DFT results

We ran r2SCAN on rescaled PBEsol geometries on an unsupported 3.96-nm-thick nanosheet with (0001) faces, made of cobalt metal in P6_3/mmc (20 atomic layers thick, [11-20] transport direction, T = 300 K) (remark: not checked against measurements) and found that its G_ball/W (ΔE_F = -0.2 eV) is 50.9 G₀/nm, its G_ball/W (ΔE_F = -0.1 eV) is 51.7 G₀/nm, its G_ball/W (ΔE_F = +0.1 eV) is 54.7 G₀/nm and its G_ball/W (ΔE_F = +0.2 eV) is 57.3 G₀/nm.

When MgZnO2 (Pmc21) with Ta on 6.25% of the Zn sites (1.3×10²¹ cm⁻³) (ordered alloy, periodic array of neutral dopants, at the undoped r2SCAN lattice, site symmetry m, no spin-orbit coupling) is calculated with TASK on r2SCAN geometries (remark: not checked against measurements; another form is close in energy, and other methods may prefer it; the band is ill-defined, so it's taken as rigid; dopant states pin the Fermi level, so the carrier count is an estimate), the E_F − E_C is 0.602 eV.

When polar orthorhombic (Pca21) ZrO2 with Sr on 6.25% of the cation sites and Ta on 12.5% of the cation sites (zero stress, one Zr26Ta4Sr2O64 special quasirandom structure (SQS)) is calculated with r2SCAN+rVV10 (remark: not checked against measurements), the lattice parameter a is 5.281 angstrom, the b lattice parameter is 5.069 angstrom and the lattice constant c is 5.121 angstrom.

When the reaction La-O + HCl → La-Cl + H-O of one molecule with one La-O bond in glassy LaAlO3 (one representative bond (d = 2.67 Å), attacked La with 7 O neighbours, leaving O with 1 Al and 3 La neighbours at 100°, 102°, 103° to the bond, no molecule present) is calculated with r2SCAN+rVV10 (remark: a learned potential made the glass), the QTAIM charge of the attacked La center is 2.15 e and the net Bader charge on the departing O is -1.54 e.